DFT results

tetragonal TiPd7 (I4/mmm, #139) ((100) plane strained biaxially by +1.2%) was studied in GFN1-xTB (tight binding), where its E(ε) − E(0) equals 1.796 meV atom⁻¹ and its average in-plane stress (tensile positive) equals 1.546 GPa.

tetragonal Sr2ScO3Cl (P4/nmm, #129) (uniaxial strain ε = -1.5% along [110]) was studied in r²SCAN, where its E(ε) − E(0) equals 2.000 meV atom⁻¹ and its axial stress under uniaxial loading (tensile positive) equals -2.561 GPa.

monoclinic NbNi4Ga (C2/m, #12) ((010) plane strained biaxially by +1%) was studied in SevenNet-0 (machine-learned potential), where its E(ε) − E(0) equals 0.807 meV atom⁻¹ and its average in-plane stress (tensile positive) equals 1.005 GPa.

cubic TaIrSi (F-43m, #216) ((001) plane strained biaxially by -2.25%) was studied in GGA-PBEsol, where its E(ε) − E(0) equals 15.80 meV atom⁻¹ and its average in-plane stress (tensile positive) equals -6.549 GPa.

Within PET-MAD-S 1.6 (machine-learned potential), tetragonal MgZrZn (P4/nmm, #129) ((001) plane strained biaxially by +2.4%) is found to have an E(ε) − E(0) of 5.112 meV atom⁻¹ and an average in-plane stress (tensile positive) of 1.679 GPa.

Within r²SCAN, greenockite (cadmium sulfide) (uniaxial strain ε = -2% along [0001]) is found to have an E(ε) − E(0) of 1.947 meV atom⁻¹ and an axial stress under uniaxial loading (tensile positive) of -1.216 GPa.

Within SevenNet-l3i5 (machine-learned potential), orthorhombic SmNi2P2 (Fmmm, #69) ((001) plane strained biaxially by +2%) is found to have an E(ε) − E(0) of 6.907 meV atom⁻¹ and an average in-plane stress (tensile positive) of 3.763 GPa.

Within PBEsol+D3, 4H-gallium selenide (uniaxial strain ε = +1% along [11-20]) is found to have an E(ε) − E(0) of 0.561 meV atom⁻¹ and an axial stress under uniaxial loading (tensile positive) of 0.856 GPa.

Within PET-OMat-S (machine-learned potential), PbSiO3 (Pm-3m) (-3% biaxial strain in the (001) plane) is found to have an E(ε) − E(0) of 15.59 meV atom⁻¹ and an average in-plane stress (tensile positive) of -8.098 GPa.

Ag5BrI4 (I4/mmm) (-2% biaxial strain in the (110) plane) was studied in GGA-PBEsol, where its E(ε) − E(0) equals 5.741 meV atom⁻¹ and its average in-plane stress (tensile positive) equals -1.879 GPa.

Within GGA-PBEsol, monoclinic Ga3Al2As3P2 (Cm, #8) (sheared by +1.5% between the [001] and [010] axes) is found to have an E(ε) − E(0) of 0.870 meV atom⁻¹ and a shear stress component of 0.857 GPa.

monoclinic Y2In2Se5S (Cm, #8) (uniaxial strain ε = -4.5% along [001]) was studied in r2SCAN+D3(BJ)-ATM, where its E(ε) − E(0) equals 10.22 meV atom⁻¹ and its axial stress under uniaxial loading (tensile positive) equals -2.357 GPa.

monoclinic CdHgSeTe (Pm, #6) (uniaxial strain ε = -0.8% along [001]) was studied in MACE-MPA-0 (machine-learned potential), where its E(ε) − E(0) equals 0.253 meV atom⁻¹ and its axial stress under uniaxial loading (tensile positive) equals -0.301 GPa.

Within r²SCAN, monoclinic CdMg3S2Te2 (Pm, #6) ((001) plane strained biaxially by -0.75%) is found to have an E(ε) − E(0) of 0.826 meV atom⁻¹ and an average in-plane stress (tensile positive) of -0.630 GPa.

Cs3NaMoWO8 (P3m1) (+1% biaxial strain in the (0001) plane) was studied in PET-MAD-S 1.6 (machine-learned potential), where its E(ε) − E(0) equals 0.838 meV atom⁻¹ and its average in-plane stress (tensile positive) equals 0.642 GPa.

3R graphite (carbon) (sheared by +3.38% between the [1-100] and [11-20] axes) was studied in GFN1-xTB (tight binding), where its E(ε) − E(0) equals 12.70 meV atom⁻¹ and its shear stress component equals 14.09 GPa.

ε-indium monoselenide (uniaxial strain ε = +1.5% along [11-20]) was studied in LDA, where its E(ε) − E(0) equals 1.079 meV atom⁻¹ and its axial stress under uniaxial loading (tensile positive) equals 0.837 GPa.

Within r2SCAN+D3(BJ), tetragonal MoSbBi (I4/mmm, #139) ((001) plane strained biaxially by +1.5%) is found to have an E(ε) − E(0) of 3.844 meV atom⁻¹ and an average in-plane stress (tensile positive) of 1.749 GPa.

Within PET-MAD-S 1.6 (machine-learned potential), tetragonal LaAgSi (I4_1md, #109) ((001) plane strained biaxially by -1.2%) is found to have an E(ε) − E(0) of 2.848 meV atom⁻¹ and an average in-plane stress (tensile positive) of -1.611 GPa.

tetragonal Cu2InAlS4 (I-42m, #121) (uniaxial strain ε = -1.5% along [001]) was studied in GGA-PBEsol, where its E(ε) − E(0) equals 0.736 meV atom⁻¹ and its axial stress under uniaxial loading (tensile positive) equals -0.803 GPa.

delafossite AgInO2 (R-3m) (+2.4% uniaxial strain along [1-100], other dimensions held) was studied in optB86b-vdW, where its E(ε) − E(0) equals 4.083 meV atom⁻¹ and its axial stress under uniaxial loading (tensile positive) equals 3.787 GPa.

tetragonal Ga2Se2Te (I4_1md, #109) (uniaxial strain ε = +0.5% along [001]) was studied in r2SCAN+SOC, where its E(ε) − E(0) equals 0.093 meV atom⁻¹ and its axial stress under uniaxial loading (tensile positive) equals 0.204 GPa.

monoclinic SrZrSi2O7 (C2, #5) ((001) plane strained biaxially by +2%) was studied in rigid-ion Morse (force field), where its E(ε) − E(0) equals 6.422 meV atom⁻¹ and its average in-plane stress (tensile positive) equals 3.916 GPa.

CaBi (P63/mmc) (+1.6% biaxial strain in the (0001) plane) was studied in LDA (remark: doubtful), where its E(ε) − E(0) equals 4.082 meV atom⁻¹.